Simulation summary

TiTaAu (P4/nmm) was studied in r2SCAN, where its d_NN(Ti–Au) equals 2.74 Å and its d_NN(Ta–Ta) equals 2.80 Å.
MnF2 (Pbcn) was studied in r2SCAN+U, where its d_NN(Mn–F) equals 2.08 Å.
TiTa3S6 (P6322) was studied in r2SCAN, where its d_NN(Ta–S) equals 2.47 Å and its d_NN(Ti–S) equals 2.48 Å.
Within r2SCAN, CaMg2TcN4 (Pmn21) is found to have a d_NN(Tc–N) of 1.84 Å, a d_NN(Mg–N) of 2.08 Å and a d_NN(Ca–N) of 2.33 Å.